Task: estimate the HSE result for an Ag substitutional on Si in 4H-SiC [P63mc] (4H polytype, charge 0, spin 3/2, on the hexagonal site of Si, about C3v symmetry, nucleus: C with 3 Si at 1.85 Å and 1 Ag at 2.15 Å, 2.15 Å from the atom with the most spin, mean of 4 alike).
Answer: isotropic ¹³C hyperfine coupling a 15.2 MHz, axial ¹³C hyperfine coupling b (A∥ = a + 2b) 13.0 MHz, net spin on the atom (in its Voronoi cell) 0.444 electrons, net s spin on the atom (in its PAW sphere) 0.014 electrons and net p spin on the atom (in its PAW sphere) 0.238 electrons

Q: What does r²SCAN molecular dynamics give for the recoil ejection of ZnCl from the surface of wurtzite-phase ZnO (10-10), bare prior to replacing O with 2 Cl (1.5 per square nanometre) (kick along the outward normal to the group ZnCl as a whole with ligands that it shared with its neighbours, which has 2 Zn-O, 1 Zn-Cl and 2 Cl-Zn bonds to the surface and whose Zn lies 2.85 Å below the highest atom, 1.34 nm² cell at 0 K, one trajectory after a recoil of 6.541 eV, the departing fragment being the kicked atoms with any ligands that hung on them, less any that have broken away)?
A: The magnetic moment within the departing fragment's atomic spheres (at 165.17 fs) is 0.00 μB, the magnetic moment within the departing fragment's atomic spheres (at 207.17 fs) is 0.00 μB and the magnetic moment within the departing fragment's atomic spheres (at 264.17 fs) is 0.00 μB.

Task: estimate the GGA-PBEsol result for indium at the coincidence interface joining Ru(0001) to bcc Ta(110) (one solute atom per 0.76 nm², matched at 6:5 surface cells, rotated by 19.5°, Ta strained by 0.2% and -1.8%) (remark: the same calculation in r2SCAN missed its lab check; an idealized interface, with no sites tried inside the Ta; the conductor would break within itself first).
Answer: Rice-Wang change in the work of separation per solute atom (negative if embrittling) (solute on the Ru fracture surface) -2.04 eV

Q: What does r²SCAN+rVV10 give for Al,Nb-codoped polar orthorhombic HfO2 (Pca2₁) with 6.25% Al and 6.25% Nb on the cation sites (clamped to the polar phase's (001) plane at 0% biaxial strain, in its own lowest orientation, one quasi-random Hf28Al2Nb2O64 cell)?
A: The volume per cation site is 32.72 Å³ and the mean in-plane stress (positive if tensile) is 0.0 GPa.